Simulation summary

compound, symmetry, method, remark, result
ZrTi2ZnN, P4/mmm, r²SCAN, -, Curie–Weiss θ 63 K
K2CdCl3F, Immm, r2SCAN+rVV10, -, splitting of the top two valence bands 0.08 eV
RaAlSi5O2N7, P1, r2SCAN+SOC, -, SOC-induced valence-band spin splitting 0.00 meV; spin splitting of the conduction band 2 meV; CB spin-splitting coefficient α 0.13 eV Å
Rb3Hg2ZnF9, P-3m1, HSE06, -, calculated minimum vertical gap between the valence and conduction bands 3.56 eV; calculated band gap including spin-orbit coupling 3.08 eV; calculated spin-orbit-corrected direct band-gap energy 3.46 eV
Ta3O7F, Cmmm, HSE06, -, calculated energy band gap 3.5 eV
Y5Rh2Cu, I4/mcm, r²SCAN, -, worst-axis resistivity scaling figure of merit ρ_0 × λ 32.4 ×10⁻¹⁶ Ω m²
AcCu2GaS4, I222, r2SCAN+SOC, -, SOC-induced valence-band spin splitting 0.00 meV; spin splitting of the conduction band 1 meV; CB spin-splitting coefficient α 0.07 eV Å
YGa3, P63/mmc, r²SCAN, -, "Drude plasma energy ħΩ_p 4.59 eV; √⟨v_F²⟩ 7.93 ×10⁵ m/s; resistivity–mean free path product (ρλ) 19.5 ×10⁻¹⁶ Ω m²; ħω_p,min 3.54 eV; maximum plasma energy ħω_p 6.19 eV; product of resistivity and electron mean free path along the most favourable axis 11.1 ×10⁻¹⁶ Ω m²"
KMgRhCl6, P312, HSE06, -, calculated energy band gap 3.6 eV
DyAl2Si2, P-3m1, r²SCAN, -, Dy 5d electron count per atom (filled states) 2.3; occupied Dy 5d band centre relative to E_F -3.11 eV; Al 3p electron count per atom (filled states) 1.9; occupied Al 3p band centre relative to E_F -5.08 eV; Si 3p electron count per atom (filled states) 3.2; occupied Si 3p band centre relative to E_F -3.61 eV
Pb2NpO5, Immm, r2SCAN+U, -, V_zz(Pb) 14.0 ×10²¹ V/m²; quadrupole asymmetry parameter for lead 0.90
Ba2ScV3O11, P21/c, HSE06, -, calculated minimum vertical gap between the valence and conduction bands 4.83 eV; calculated band gap including spin-orbit coupling 4.81 eV
Zr5Al3N, P63/mcm, r²SCAN, -, unscreened plasma energy of the conduction electrons 2.77 eV; unscreened plasma energy (minimum over polarisation directions) 1.85 eV; lowest plasmon frequency 16.19 eV; localized surface plasmon resonance quality factor −ε_1/ε_2 at 633 nm 0.07; α_s (opaque sample) 44 %; visible transmittance T_vis at a film thickness of 10 nm 26 %
NbV5Rh2, P-4m2, r²SCAN, -, orbital-resolved DOS at E_F for Nb 4d (eV⁻¹ per Nb atom) 0.36; orbital-resolved DOS at E_F for V 3d (eV⁻¹ per V atom) 0.62; orbital-resolved DOS at E_F for Rh 4d (eV⁻¹ per Rh atom) 0.27
SrNi3Zn9, C2/m, r²SCAN, -, Ni–Zn nearest-neighbor distance 2.47 angstrom; Sr–Zn nearest-neighbor distance 3.05 angstrom
TiTa2S6, C2/m, r2SCAN+rVV10, -, bulk modulus 46 GPa
BiNiRhO6, P42nm, r2SCAN+U, -, bulk modulus 174 GPa
Na2Cu2NpSe4, C2/m, HSE06, -, calculated minimum vertical gap between the valence and conduction bands 1.33 eV
SrZnAs2O7, P21/c, r²SCAN, -, O 2p electron count per atom (filled states) 5.1; occupied O 2p band center relative to the valence band maximum -2.32 eV
lanthanum(III) molybdate, C2/c, r²SCAN, -, 11 component of the elastic stiffness tensor in Voigt notation 133 GPa; 12 component of the elastic stiffness tensor in Voigt notation 38.9 GPa; 13 component of the elastic stiffness tensor in Voigt notation 42.9 GPa; 22 component of the elastic stiffness tensor in Voigt notation 72.5 GPa; 23 component of the elastic stiffness tensor in Voigt notation 35.8 GPa; 33 component of the elastic stiffness tensor in Voigt notation 114 GPa
Fe3Co2Ir4, C2/m, r²SCAN, -, ΔH_f 0.0 eV atom⁻¹
K2Cu2HfSe4, C2/m, r2SCAN+SOC, -, SOC-induced valence-band spin splitting 0.00 meV; valence-band spin-splitting coefficient α 0.00 eV Å; spin splitting of the conduction band 0.00 meV; CB spin-splitting coefficient α 0.00 eV Å
Cs2MgTiS4, Fddd, r2SCAN+rVV10, -, E above hull 53 meV/atom; cohesive energy of the solid 4.19 eV atom⁻¹; density 3.07 g/cc
LaYRh2, Amm2, r²SCAN, -, mean atoms-in-molecules (AIM) charge on La 1.27 e; mean atoms-in-molecules (AIM) charge on Y 1.60 e; mean atoms-in-molecules (AIM) charge on Rh -1.44 e
PrPdHg, P-62m, r²SCAN, -, mean atoms-in-molecules (AIM) charge on Pr 1.54 e; mean atoms-in-molecules (AIM) charge on Pd -0.93 e; mean atoms-in-molecules (AIM) charge on Hg -0.61 e
sodium sulfate-II, -, r²SCAN, -, S–O nearest-neighbor distance 1.48 angstrom; Na–O nearest-neighbor distance 2.28 angstrom
C12H13NO2, P21, r2SCAN+rVV10 shifted to the HSE06 gap, -, RI at 589 nm (vibration direction 36° from a) 1.64; refractive index n along [010] at λ = 589 nm 1.69; RI at 589 nm (36° from the c axis) 1.80
V6PtIn, Pm-3, r²SCAN, -, average volume per atom 15 A^3/atom
Cs2CmF6, P-3m1, r²SCAN, -, E above hull 3 meV/atom; cohesive energy of the solid 4.48 eV atom⁻¹; density 5.62 g/cc; total magnetization 6 μB per formula unit; ΔE_f with SOC -3.356 eV atom⁻¹
Fe2Ga, P-62m, r²SCAN, -, CIELAB lightness L* 78; color coordinate a* 1; CIELAB b* 2; C* value in CIELAB color space 2
ScRhIrIn, F-43m, r²SCAN, "metallic, and in good metals electrons carry most of the heat", B/G 2.18; longitudinal sound velocity v_L 5.01 km/s; transverse acoustic velocity 2.67 km/s; Debye velocity 2.98 km/s; Debye temperature 349 K; amorphous limit of the lattice thermal conductivity 0.89 W/m·K
Mg2Zr2CuAgAu2, P-4m2, r²SCAN, -, 11 component of the elastic stiffness tensor in Voigt notation 182 GPa; 12 component of the elastic stiffness tensor in Voigt notation 65.1 GPa; 13 component of the elastic stiffness tensor in Voigt notation 102 GPa; 33 component of the elastic stiffness tensor in Voigt notation 146 GPa; 44 component of the elastic stiffness tensor in Voigt notation 56.1 GPa; 66 component of the elastic stiffness tensor in Voigt notation 23.5 GPa